Calculated properties

Ti2InTe4 (P2/m); HISS; calculated band gap 0.00 eV
Sr3C (Cmme), P = 1 GPa; HSE; calculated band gap 0.00 eV